Simulation summary

compound & symmetry & method & cell volume per atom [A^3/atom] \\
\hline
tetragonal PrB$_4$ (praseodymium tetraboride) & P4/mbm, tetragonal & DFT (PBEsol) & 10.2 \\
monoclinic Ni$_3$Si$_4$ & C2/m, monoclinic & PET-OMat-S (machine-learned potential) & 12.8 \\
tetragonal Ti$_2$ZnAl & P4/mmm, tetragonal & r2SCAN meta-GGA & 15.6 \\
tetragonal Ag$_5$Cu$_4$ & I4/mmm, tetragonal & DFT (PBEsol) & 14.3 \\
monoclinic Co$_2$Pt$_4$CuAl & Cm, monoclinic & DFT (PBEsol) & 13.4 \\
monoclinic Nb$_3$VB$_4$ & Cm, monoclinic & DFT (PBEsol) & 10.7 \\
AlBi2Se4 & No. 55 & MACE-MPA-0 (machine-learned potential) & 27.0 \\
Cd5S3Se2 & Immm & DFT (PBEsol) & 20.7 \\